Relaxed structures from a DFT study of the reaction OH* + H* → O* + H2(g) (elimination from an adsorbed fragment; the group's H leaves with the other site's H, and its O atom bonds to that site) at two neighbouring top atoms (Al-OH and Al-H) on otherwise H-covered AlN(0001)

They can include metastable forms and reference structures, such as a clean host or a free molecule. Learned potentials proposed many of the starting structures, and made any amorphous part.

A slab (Al48B3F9H16N48O), relaxed in r2SCAN+rVV10 with the first 45 atoms held:
125
Lattice="10.7519 0 0 -5.3759 9.3114 0 0 0 25" pbc="T T F"
F 3.006 1.156 6
F 8.248 2.026 6
F -0.502 3.026 6
F -2.37 4.259 6
F 2.872 5.129 6
F 4.874 6.13 6
F 3.006 7.363 6
F -2.504 8.233 6
F -0.502 9.234 6
B 3.584 0 6.457
B -1.792 3.104 6.457
B 3.584 6.208 6.457
H 8.96 0 6.987
H 0.896 1.552 6.987
H 6.272 1.552 6.987
H 3.584 3.104 6.987
H 0.896 4.656 6.987
H 6.272 4.656 6.987
H -1.792 6.208 6.987
H -4.48 7.76 6.987
H 0.896 7.76 6.987
N 3.584 0 7.997
N 8.96 0 7.997
N 0.896 1.552 7.997
N 6.272 1.552 7.997
N -1.792 3.104 7.997
N 3.584 3.104 7.997
N 0.896 4.656 7.997
N 6.272 4.656 7.997
N -1.792 6.208 7.997
N 3.584 6.208 7.997
N -4.48 7.76 7.997
N 0.896 7.76 7.997
Al 1.792 0 8.585
Al 7.168 0 8.585
Al -0.896 1.552 8.585
Al 4.48 1.552 8.585
Al 1.792 3.104 8.585
Al 7.168 3.104 8.585
Al -0.896 4.656 8.585
Al 4.48 4.656 8.585
Al -3.584 6.208 8.585
Al 1.792 6.208 8.585
Al -0.896 7.76 8.585
Al 4.48 7.76 8.585
N 9.852 1.548 10.473
N 4.491 1.558 10.463
N 1.789 3.108 10.457
N 7.17 3.109 10.478
N -0.903 4.663 10.479
N 4.486 4.657 10.473
N 1.789 6.217 10.479
N 7.17 6.2 10.464
N -0.889 7.748 10.463
N 4.474 7.761 10.478
N -3.595 9.305 10.463
N 1.798 9.306 10.464
Al 8.963 0.001 11.106
Al 0.891 1.547 11.071
Al 6.286 1.551 11.08
Al -1.787 3.102 11.104
Al 3.59 3.106 11.071
Al 0.888 4.67 11.072
Al 6.27 4.653 11.106
Al -1.793 6.219 11.11
Al 3.583 6.203 11.104
Al 6.266 7.747 11.081
Al 0.886 7.766 11.11
Al -1.788 9.304 11.056
N 0.901 1.549 12.934
N 6.304 1.546 12.942
N 3.584 3.098 12.934
N 0.881 4.682 12.934
N 6.261 7.729 12.943
N -1.79 9.308 12.927
N 8.976 0.004 12.993
N -1.773 3.099 13.033
N 6.261 4.643 12.993
N -1.8 6.235 12.995
N 3.579 6.189 13.033
N 0.876 7.78 12.995
Al 4.503 1.541 13.511
Al 1.78 3.124 13.512
Al -3.586 9.286 13.512
Al 7.179 0.005 13.629
Al -0.843 1.525 13.62
Al 7.152 3.094 13.594
Al 4.477 4.597 13.62
Al -0.886 4.703 13.583
Al 1.746 6.223 13.584
Al 7.158 6.2 13.63
Al 4.497 7.768 13.594
Al -0.919 7.798 13.665
N 4.563 1.558 15.341
N 1.752 3.174 15.339
N -3.631 9.243 15.341
N 7.21 0.013 15.491
N 7.196 3.101 15.492
N -0.896 4.708 15.478
N 1.747 6.235 15.478
N 7.136 6.178 15.491
N 4.468 7.734 15.492
N -0.783 1.56 15.575
N 4.416 4.561 15.575
N -0.956 7.862 15.579
Al -1.749 3.12 15.764
Al 3.548 6.179 15.764
Al 3.475 0.189 16.052
Al 1.134 1.55 16.054
Al 6.281 1.539 16.123
Al 3.467 2.896 16.053
Al 0.895 4.657 16.118
Al -4.473 7.746 16.123
Al 6.267 4.639 16.206
Al -1.833 6.254 16.199
Al 0.876 7.819 16.2
Al 3.601 9.307 16.206
O 2.689 1.551 17.097
H 6.096 1.572 17.703
H 1.006 4.463 17.7
H -4.408 7.923 17.703
H 9.016 0.022 17.79
H 6.223 4.617 17.79
H -1.818 6.14 17.779
H 0.964 7.75 17.779
